Computed values

With r2SCAN meta-GGA, we obtain for SrIr2As2 [No. 139] a computed bandgap energy of 0.00 eV.

Calculations on K2ZnTe2 [No. 72] with r2SCAN+rVV10 yield a shear modulus μ of 9 GPa and an E-modulus of 24 GPa.

Calculations on Sr7Sc2Hf4V2As2O17 [I4/mmm] with r2SCAN meta-GGA yield a D_calc of 6.31 g/cm³, a signed distance to the hull of all other phases (positive above) of 23 meV/atom and a cohesion energy of 6.40 eV per atom.

With r2SCAN meta-GGA, we obtain for Bi2O3 [Pmn21] a heat of formation of -1.23 eV per atom. In experiments on Bi2O3 (monoclinic, P21/c), the formation enthalpy is -574 kJ/mol, or -1.19 eV/atom (298 K).

Calculations on Hf3O (01-12) [No. 167] with DFT (PBEsol) yield a workfunction of 3.71 eV.

Calculations on K4Pt5I6Cl12 [No. 2] with r2SCAN meta-GGA yield a V/N of 32.0 Å^3/atom.

With r2SCAN meta-GGA, we obtain for LiZr2S3 [No. 182] (NSP calculation) a D_calc of 4.47 g/cm³, a cohesion energy of 5.40 eV per atom and an electronic DOS g(E_F) of 0.204 per eV per atom.

Calculations on W3Se6S4 [No. 5] with G0W0 with spin-orbit coupling yield a computed bandgap energy of 1.88 eV.

With r2SCAN+U, we obtain for NbMoO4 [No. 65] a shear modulus μ of 84 GPa and an E-modulus of 223 GPa.

Calculations on Ni3Sb2O8 [No. 8] with r2SCAN+U yield a net magnetic moment μ of 0.00 Bohr magnetons per atom.

With r2SCAN+rVV10, we obtain for Mg2Fe2Se5 [Pmmn] a D_calc of 4.57 g/cm³, a signed distance to the hull of all other phases (positive above) of 59 meV/atom and a cohesion energy of 3.80 eV per atom.

With r2SCAN+rVV10, we obtain for Zr2PtSb4 [C2/m] a net magnetic moment μ of 0.00 Bohr magnetons per atom.